DFT results

r²SCAN predicts that rhombohedral Ca4Co3Ir3Pb2 (space group R-3m) (+1% biaxial strain in the (0001) plane) has a DOS near EF (about ±0.4 eV) of 0.698 states/eV per atom, a spin polarization near EF of -22.49 %, a maximum local spin moment of 1.848 μB, a strain energy of 2.082 meV per atom and a mean in-plane stress σ∥ (positive = tensile) of 1.738 GPa. PET-OMat-S (machine-learned potential) gives orthorhombic KCO2H (space group Cmcm) (+1% biaxial strain in the (100) plane) an average volume per atom of 15.0 Å³ per atom. r²SCAN predicts that tetragonal BiMnO4 (space group I4_1/amd) (spins parallel) has a maximum local spin moment of 1.794 μB. SevenNet-l3i5 (machine-learned potential) predicts that trigonal CaGa2YZn2 (space group P-3m1) has a K0 of 54 GPa. HSE06 predicts that tetragonal Li2UO4 (lithium uranate) (space group I4/mmm) has a formation enthalpy of -2.69 eV atom⁻¹. Measurements on Li2UO4 (Pnma) find a formation enthalpy of -1968.2 kJ/mol (298.15 K). revPBE0 predicts that orthorhombic AgPRb2 (space group Cmcm) has a calculated Eg of 2.49 eV. vdW-DF2 gives trigonal HfS5TeW2 (space group P3m1) (remark: doubtful: it includes the strain energy of another functional's geometry) a formation enthalpy of -0.79 eV atom⁻¹. PBEsol gives tetragonal MnNd2ReSn2 (space group P-4m2) (at 4.5 GPa) (remark: doubtful) a volumetric change of -5.557 %. AM05 predicts that SrPdP (space group P63/mmc) has an average volume per atom of 21.5 Å³ per atom. HSE06 gives orthorhombic Cd2Mg3S3Se2 (space group Imm2) a calculated lowest direct bandgap of 2.831 eV. GLLB-SC gives orthorhombic MgGa2O4 (magnesium gallate) (space group Pnma) a calculated Eg of 5.49 eV. SevenNet-l3i5 (machine-learned potential) gives tetragonal CGeO4 (space group I-4) a lowest zone-centre optic mode frequency (negative when imaginary) of 182.7 1/cm. PBEsol predicts that monoclinic Br2CaH4O2 (space group C2/m) has a ρ of 2.364 g cm⁻³, an average nearest-neighbor distance of 1.422 Å, a lattice parameter b of 9.032 Å, a lattice constant c of 4.210 Å and a Ca-site bond length averaged over the 2 nearest neighbours of 2.290 Å. LDA predicts that orthorhombic Ba3O9Ti2Zr (space group Pmm2) (+1% biaxial strain in the (010) plane) has an average electron effective mass of 0.68 m_0. rev-vdW-DF2 gives rhombohedral Ge5Te6 (space group R-3m) (-1% biaxial strain in the (0001) plane) a DOS near EF (about ±0.4 eV) of 0.501 states/eV per atom, a strain energy of 1.015 meV per atom and a mean in-plane stress σ∥ (positive = tensile) of -0.731 GPa. LDA gives TaMnIr2 (space group P4/mmm) (spins up-up-down) a maximum local spin moment of 1.774 μB. TASK gives monoclinic C18H8O4 (space group P2_1/c) a calculated lowest direct bandgap of 3.109 eV. HSE06 predicts that Rb2CdSiTe4 (space group I-42m) has an average electron effective mass of 0.39 m_0. HSE06 predicts that YGaGe (space group P63/mmc) (on the lattice of YSiGe) (remark: doubtful) has a DOS near EF (about ±0.2 eV) of 0.169 states/eV per atom. HSE06 predicts that In3Y4BN8 (space group P3m1) (at 5 GPa) has a calculated lowest direct bandgap of 1.208 eV. r²SCAN gives trigonal MoS8TiW2 (space group P3m1) (+0.8% biaxial strain in the (0001) plane) a calculated Eg of 0.00 eV. PBEsol+DMFT predicts that In4Co (space group Ibam) (on the lattice of Mg4Co) has a largest screened d-shell local moment in the paramagnetic phase of 0.311 μB, a largest instantaneous d-electron local moment of 1.385 μB and a QP mass enhancement of 1.360. HSE12s predicts that orthorhombic AsK2PSi (space group Ima2) has a calculated lowest direct bandgap of 2.275 eV. optPBE-vdW predicts that tetragonal Ag2CuFeO8P2 (space group P-4) (+1.5% uniaxial strain along [001]) has a maximum local spin moment of 3.686 μB.